Calculated properties

(NH₄)₂TiF₆ (space group #164) by r2SCAN+rVV10 → electron DOS effective mass 26 m0, effective conduction band density of states (300 K) 3.3e+21 cm^-3, gap to the next-higher conduction band 0.00 eV, hole effective mass 14 m0, hole density-of-states effective mass 23 m0, N_v at 300 K 2.8e+21 cm^-3
ordered Mg₀.₅Cd₀.₅Se (space group #7) by r2SCAN+rVV10 → electron DOS effective mass 0.16 m0, effective conduction band density of states (300 K) 1.7e+18 cm^-3, gap to the next-higher conduction band 1.37 eV, hole effective mass 1.1 m0, hole density-of-states effective mass 1.9 m0, N_v at 300 K 6.4e+19 cm^-3